DFT results

Calculations on Ge2Sn3Si3 in R3m with GFN1-xTB (tight binding) (remark: doubtful: the cell and its end members may not have kept one structure) yield a GeSi3–GeSn3 mixing energy (R3m endmembers as reference) of 73.46 meV/atom.